Calculated properties

compound, method, relative total energy (C2 phase taken as zero) [meV atom⁻¹]
alpha-cristobalite O2Si, BKS (force field), -163.6